DFT results

CrSnO2 (space group R-3m) by PBEsol -> mean density of states in a window of roughly ±0.4 eV centred on E_F 0.178 states/eV per atom, DOS spin polarization near E_F 29.47 %, maximum atom-resolved spin moment 2.554 μB
Hf3Co4Ge4 (space group C2/m), Hf-site W (6-fold site), 1 in every 9 substituted by PBEsol -> mean density of states in a window of roughly ±0.4 eV centred on E_F 0.673 states/eV per atom
ordered BaGa0.5Al0.5 (space group R3m), Ga-site Cu, 1 in every 7 substituted by HSE06 -> mean density of states in a window of roughly ±0.4 eV centred on E_F 0.686 states/eV per atom
YScTi2V2Ir4 (space group C222) by HSE06 -> mean density of states in a window of roughly ±0.4 eV centred on E_F 0.534 states/eV per atom, shear modulus (VRH average) 51.35 GPa, E_Hill 140.7 GPa, maximum zone-centre vibrational frequency of the computational cell 363.4 cm-1, ν_H 0.370, aggregate compressional wave velocity V_P 4.943 km/s
Pt3Pd4Au (space group C2/m), neutral Pd monovacancy (next to 3 Au, 4 Pd and 5 Pt), 32 atoms per supercell by r2SCAN -> mean density of states in a window of roughly ±0.4 eV centred on E_F 1.396 states/eV per atom
ordered Si0.5Ge0.25Sn0.25 (space group R-3m), Si-site P (next to 1 Si and 3 Sn), 1 in every 16 substituted by MS-B86bl -> mean density of states in a window of roughly ±0.4 eV centred on E_F 0.180 states/eV per atom
WAl5 (space group P6_322), W-site Zn, 1 in every 8 substituted by HSE06 -> mean density of states in a window of roughly ±0.4 eV centred on E_F 0.209 states/eV per atom
CaPtAl (space group Pbcm) by rev-vdW-DF2 -> mean density of states in a window of roughly ±0.4 eV centred on E_F 0.466 states/eV per atom
Zr4SnSiGe2 (space group Cm) by LDA -> mean density of states in a window of roughly ±0.4 eV centred on E_F 0.363 states/eV per atom
Fe4Co3Ni9 (space group R-3m) by r²SCAN-L -> mean density of states in a window of roughly ±0.4 eV centred on E_F 0.700 states/eV per atom, DOS spin polarization near E_F -56.41 %, maximum atom-resolved spin moment 2.905 μB
ScNi4Cu (space group F-43m), neutral Cu-on-Sc antisite, 24 atoms per supercell by optB88-vdW -> mean density of states in a window of roughly ±0.4 eV centred on E_F 0.959 states/eV per atom
Sr5Ag2In (space group Fmmm), neutral In-on-Ag antisite (site 2 of 2), 32 atoms per supercell by HSE06 (remark: doubtful: a label or description may not fit the structure that was computed) -> mean density of states in a window of roughly ±0.4 eV centred on E_F 0.639 states/eV per atom
Sc2Te (space group I4/mmm) by r2SCAN -> mean density of states in a window of roughly ±0.4 eV centred on E_F 0.851 states/eV per atom
D022 NbPd3, Pd-site vanadium (site 2 of 2), 1 in every 27 substituted by r2SCAN -> mean density of states in a window of roughly ±0.4 eV centred on E_F 0.536 states/eV per atom, DOS spin polarization near E_F 2.22 %, net spin magnetic moment per cell 3.784 μB, maximum atom-resolved spin moment 2.325 μB
calcium nickel nitride (space group P4_2/mmc), Ni-site Pd, Pd doping level: 25% by TM -> mean density of states in a window of roughly ±0.4 eV centred on E_F 0.493 states/eV per atom
Mn2CoPd2Ni3 (space group Pmm2), neutral Mn vacancy (next to 2 Co, 4 Ni and 6 Pd), 32-atom cell by r²SCAN+rVV10 -> mean density of states in a window of roughly ±0.4 eV centred on E_F 0.686 states/eV per atom, DOS spin polarization near E_F -50.76 %, net spin magnetic moment per cell 45.11 μB, maximum atom-resolved spin moment 3.981 μB
WNi9Sn2 (space group P4/mmm), Sn-site Zn, 1 in every 8 substituted by HSE03 -> mean density of states in a window of roughly ±0.4 eV centred on E_F 0.552 states/eV per atom
ordered In1.5Ga1.5N2As (space group Cm), neutral In-on-Ga antisite (next to 4 N), 36 atoms per supercell by vdW-DF2 -> mean density of states in a window of roughly ±0.4 eV centred on E_F 0.083 states/eV per atom
Hf3Rh4In (space group R-3m), neutral Hf-on-Rh antisite (8-fold site), 32 atoms per supercell by r²SCAN+rVV10 -> mean density of states in a window of roughly ±0.4 eV centred on E_F 0.684 states/eV per atom
LaYNi4Ga2 (space group P-6m2), Co substituting for Ni (next to 3 Ga, 1 La, 3 Ni and 3 Y), 1 in 16 by LDA -> mean density of states in a window of roughly ±0.4 eV centred on E_F 0.684 states/eV per atom
In7N2P2Sb3 (space group R3m) by r²SCAN+SOC -> mean density of states in a window of roughly ±0.4 eV centred on E_F 0.114 states/eV per atom
V3InC2 (space group P6_3/mmc), neutral In monovacancy, 48 atoms per supercell by optPBE-vdW -> mean density of states in a window of roughly ±0.4 eV centred on E_F 0.669 states/eV per atom
Hf5C3Sn2 (space group C2/m) by HISS -> mean density of states in a window of roughly ±0.4 eV centred on E_F 0.220 states/eV per atom
SrHfB2C2 (space group P-3m1), neutral C monovacancy, 24 atoms per supercell by PBEsol -> mean density of states in a window of roughly ±0.4 eV centred on E_F 0.280 states/eV per atom
Sr3Pd2Al9 (space group Immm), Al-site Sn (4-fold site), Sn doping level: 11.1% by PBEsol -> mean density of states in a window of roughly ±0.4 eV centred on E_F 0.411 states/eV per atom
iron distannide (space group I4/mcm), Sn-site Rh, 1 in every 16 substituted by r2SCAN (remark: not the ground state) -> mean density of states in a window of roughly ±0.4 eV centred on E_F 0.555 states/eV per atom, DOS spin polarization near E_F -34.18 %, net spin magnetic moment per cell 16.05 μB, maximum atom-resolved spin moment 2.311 μB
K2BaTa3O9 (space group P-3m1), Ta-site W (site 2 of 2), 1 in every 6 substituted by LAK -> mean density of states in a window of roughly ±0.4 eV centred on E_F 0.166 states/eV per atom
ZnGeH6 (space group R-3) by HSE12s -> mean density of states in a window of roughly ±0.4 eV centred on E_F 0.079 states/eV per atom
Ag4Cu (space group I4/mmm), neutral Ag-on-Cu antisite, 25 atoms per supercell by rev-vdW-DF2 -> mean density of states in a window of roughly ±0.4 eV centred on E_F 0.259 states/eV per atom
TaNi2Al3 (space group P4/mmm) by HSEsol -> mean density of states in a window of roughly ±0.4 eV centred on E_F 0.286 states/eV per atom
LaRhGa (space group P63/mmc), neutral La vacancy, 24-atom cell by r²SCAN+D3(BJ)+SOC (remark: doubtful: the average over energy may be far from the value at the Fermi level itself, and can even change the other way) -> mean density of states in a window of roughly ±0.4 eV centred on E_F 0.656 states/eV per atom
TaW4N5 (space group P-6m2), N-site Se (site 1 of 3), 1 in every 20 substituted by PBEsol -> mean density of states in a window of roughly ±0.4 eV centred on E_F 0.430 states/eV per atom